Calculated properties

Formula  Symmetry  Functional  Absorption of a small sphere in water (400 to 700 nm) [μm²/μm³]  Absorption of a small sphere in water (700 to 1350 nm) [μm²/μm³]
Sn4BiSb5  I4/mmm  r2SCAN+rVV10  4.8  1.5
VCo3Ni4  I4/mmm  r2SCAN meta-GGA  8.3  2.3
Ta4GaSi  P4/mcc, no. 124  r2SCAN meta-GGA  12  4.8
SnNb4Se8  C2/m, no. 12  r2SCAN+rVV10  7.9  2.9
MAX-phase Nb2GeC  -  r2SCAN meta-GGA  12  4.6
V2NiB2  P4/mbm, no. 127  r2SCAN meta-GGA  11  4.4
ZrCl  P-3m1, no. 164  r2SCAN+rVV10  24  5.3
GdPaRu2  P4/mmm  r2SCAN meta-GGA  10  5.6
La12Ni6Sn  Im-3  r2SCAN meta-GGA  18  5.0
CuTa2Se6  C2/m, no. 12  r2SCAN+rVV10  14  6.6
SrAg2Au  R3m, no. 160  r2SCAN meta-GGA  36  5.2
La2Pd6SiB  R-3m, no. 166  r2SCAN meta-GGA  19  7.0
Ba3In9Sn2  Immm, no. 71  r2SCAN meta-GGA  14  4.4
Sc2PdSn  P21/m  r2SCAN meta-GGA  19  4.7
ordered Zr0.5Ti0.5Fe  Fm-3m, no. 225  r2SCAN meta-GGA  14  6.5
La2InSn9  P4/mmm  r2SCAN meta-GGA  9.6  1.6
V6NiPt  Pm-3, no. 200  r2SCAN meta-GGA  11  2.6
TaSbS4  P2/m  r2SCAN+rVV10  15  2.7
Mg2Ni2In  C2/c, no. 15  r2SCAN meta-GGA  16  4.7
YCu2GaGe  P4/nmm, no. 129  r2SCAN meta-GGA  19  7.4
TiMoAs  P-62m, no. 189  r2SCAN meta-GGA  9.0  2.7
LaNiCuGaSn  P4/nmm, no. 129  r2SCAN meta-GGA  20  6.3
Y3Pt12Zn  P4/mmm, no. 123  r2SCAN meta-GGA  9.2  5.7
TiPt3Ga  C2/c, no. 15  r2SCAN meta-GGA  11  4.0